Simulation summary

crystal & symmetry & case & functional & remark & result \\
\hline
Fe0.5Ni1.5MnAl & I4/mmm & random alloy & DFT-r2SCAN & - & mean sizes of spin moments in atomic spheres (Ni) 0.69 μB; mean sizes of spin moments in atomic spheres (Fe) 2.00 μB; mean sizes of spin moments in atomic spheres (Mn) 3.45 μB; mean sizes of spin moments in atomic spheres (Al) 0.07 μB \\
Y0.75Gd0.25TiO3 & Pnma & random alloy & r²SCAN+U & - & mean sizes of spin moments in atomic spheres (Gd) 6.82 μB; mean sizes of spin moments in atomic spheres (Ti) 0.68 μB \\
Y$_{0.375}$Gd$_{0.625}$NbO$_4$ & #15 & chemically disordered alloy & DFT-r2SCAN & - & mean sizes of spin moments in atomic spheres (Gd) 6.88 μB \\
Cu$_{0.062}$Ni$_{0.938}$O & #225 & chemically disordered alloy & r²SCAN+U & - & mean sizes of spin moments in atomic spheres (Ni) 1.65 μB; mean sizes of spin moments in atomic spheres (Cu) 0.63 μB \\
TaCo$_{0.75}$Ir$_{2.25}$ & #221 & chemically disordered alloy & DFT-r2SCAN & - & mean sizes of spin moments in atomic spheres (Ta) 0.09 μB; mean sizes of spin moments in atomic spheres (Co) 1.24 μB \\
RhMn$_{0.25}$Al$_{0.75}$ & #221 & chemically disordered alloy & DFT-r2SCAN & - & mean sizes of spin moments in atomic spheres (Rh) 0.11 μB; mean sizes of spin moments in atomic spheres (Mn) 3.93 μB \\
V0.125Ti0.875O2 & P42/mnm & random alloy & r²SCAN+U & The cell didn't keep the structure that is given, since the atoms of one kind of site moved 0.10 Å together, so its values are those of a distorted form & mean sizes of spin moments in atomic spheres (V) 0.80 μB \\
LaAl$_{0.375}$Cu$_{0.625}$O$_3$ & #167 & chemically disordered alloy & DFT-r2SCAN & The cell didn't keep the structure that is given, since the atoms of one kind of site moved 0.09 Å together, so its values are those of a distorted form & mean sizes of spin moments in atomic spheres (Cu) 0.81 μB; mean sizes of spin moments in atomic spheres (O) 0.05 μB \\